First-principles data

Calculations on the reaction TaCp(CO)4* + H* → Ta(CO)4* + CpH* on N-terminated ε-TaN(10-11) with RPBE//rev-vdW-DF2 (remark: only an estimate, as no saddle converged) yield an activation barrier from reactants adsorbed at infinite separation of 0.57 eV.